formula; symmetry; system; theory; theoretical widest gap near the Fermi level [eV]; theoretical gap between filled and empty levels [eV]
trigonal ordered Mg₀.₁₂₅Zn₀.₈₇₅S₀.₆₂₅Se₀.₃₇₅; P3m1; Te_S (site 5 of 5), 1/15 substitution; HSE06 hybrid DFT; 2.763; 2.763